We ran DFT-LDA on Zn<sub>4</sub>SnMgO<sub>6</sub> (Cm) (remark: doubtful: the cell and its end members may not have kept one structure) and found that its mixing enthalpy with respect to Cm MgZn<sub>2</sub>O<sub>3</sub> and Cm SnZn<sub>2</sub>O<sub>3</sub> is 21.89 meV atom⁻¹.